DFT results

crystal, system, theory, remark, "Hf 4f7/2 binding energy (referenced to the vacuum level of the adsorbate-free surface, calibrated to one measured line) [eV]"
surface-fluorinated monoclinic HfO2(001) bearing 7.6 bridging fluorine atoms per square nanometer, "surface Hf atom (bonded to 4 O and 2 F, and to O of the adsorbate; 1.0 Å below the adsorbate-free surface's top heavy atom; one of 2 alike) beside reacted Si(OEt)4 (split into C6H15O3Si (on Hf and O) and C2H5O (on Hf)), θ = 0.95 nm⁻²", r2SCAN ΔSCF on r2SCAN+rVV10 geometries, "its lab check passed, but had no case like this; one of several forms of this termination; the surface is metastable, as it has a lower form; its calibration, in a metal, may not carry over; other products may be lower; less sure for a transition metal in a compound", 22.77